Calculated properties

At the DFT-r2SCAN level, V$_5$WRu$_4$ [P4/mmm, #123] shows a magnetic moment of 0.24 μ_B/atom.
At the DFT-r2SCAN level, ordered Zr$_{0.5}$Ti$_{0.5}$V$_2$ [I$\bar{4}$m2, #119] shows a magnetic moment of 0.00 μ_B/atom.
At the DFT-r2SCAN level, Ba$_3$AuGa [C2/m, #12] shows a magnetic moment of 0.04 μ_B/atom.
According to r2SCAN+U, Sr$_3$Fe$_2$O$_8$ [R$\bar{3}$m, #166] has a magnetic moment of 0.00 μ_B/atom.
At the DFT-r2SCAN level, Ni$_2$RhPt [I4/mmm, #139] shows a magnetic moment of 0.77 μ_B/atom.
At the DFT-r2SCAN level, LaCo$_8$P$_5$ [Pmmn, #59] shows a magnetic moment of 0.00 μ_B/atom.
According to DFT-r2SCAN, CaIr$_2$O$_6$ [Pnma, #62] has a magnetic moment of 0.00 μ_B/atom.
According to r2SCAN+U, KTlUCl$_6$ [P$\bar{3}$1c, #163] has a magnetic moment of 0.22 μ_B/atom.
According to DFT-r2SCAN, BaPdRuO6 [P312] has a magnetic moment of 0.22 μ_B/atom.
According to r2SCAN+rVV10, CsK$_2$PuI$_6$ [R3, #146] has a magnetic moment of 0.50 μ_B/atom.
According to DFT-r2SCAN, Ti2VGe2 [P4/mbm] has a magnetic moment of 0.00 μ_B/atom.
At the DFT-r2SCAN level, Zr$_3$Mn$_8$Si [Cm, #8] shows a magnetic moment of 0.00 μ_B/atom.
According to DFT-r2SCAN, TlHg$_2$PdF$_8$ [P$\bar{1}$, #2] has a magnetic moment of 0.00 μ_B/atom.
At the DFT-r2SCAN level, Sc$_2$MnB$_6$ [Pbam, #55] shows a magnetic moment of 0.00 μ_B/atom.
According to r2SCAN+U, ferrous dihydrogen pyrophosphate (FeH$_2$P$_2$O$_7$) [C2/c, #15] has a magnetic moment of 0.00 μ_B/atom.
At the DFT-r2SCAN level, CrSn$_3$(PO$_4$)$_6$ [R3, #146] shows a magnetic moment of 0.00 μ_B/atom.
At the DFT-r2SCAN level, TiNi$_4$P$_2$ [P4$_2$/mnm, #136] shows a magnetic moment of 0.10 μ_B/atom.
At the r2SCAN+rVV10 level, CsGdNb6Cl18 [R3] shows a magnetic moment of 0.27 μ_B/atom.
According to DFT-r2SCAN, MgTi3Zn4 [Pmmm] has a magnetic moment of 0.00 μ_B/atom.
At the DFT-r2SCAN level, MnCo$_2$Zn [Imm2, #44] shows a magnetic moment of 1.74 μ_B/atom.
At the DFT-r2SCAN level, Sc$_7$Zr$_2$ [Cmcm, #63] shows a magnetic moment of 0.34 μ_B/atom.
According to DFT-r2SCAN, Fe$_2$WGa [Fm$\bar{3}$m, #225] has a magnetic moment of 0.00 μ_B/atom.
At the r2SCAN+U level, TlCeIn$_2$Cl$_6$ [R3, #146] shows a magnetic moment of 0.10 μ_B/atom.
At the DFT-r2SCAN level, Ba$_2$Zn$_2$Ge [C2/m, #12] shows a magnetic moment of 0.04 μ_B/atom.